DFT results

formula; system; method; net p spin on the atom (in its PAW sphere) [electrons]
rutile titanium dioxide; Ti-site Os, charge +2, spin 1, about C2h symmetry, nucleus: O with 1 Os at 1.95 Å and 2 Ti at 2.00 to 2.01 Å, 1.95 Å from the atom with the most spin, mean of 2 alike; HSE06; 0.098